Calculated properties

Os2KO6 (P-1, No. 2) was studied in DFT (r2SCAN), where its nearest neighbours (Os–O) equals 1.87 Å and its nearest neighbours (K–O) equals 2.71 Å.

Within DFT (r2SCAN), EuGeB2O6 (R-3, No. 148) is found to have an electron mass (in the ab plane) of 0.63 m_e and an electron mass (along c) of 1.9 m_e.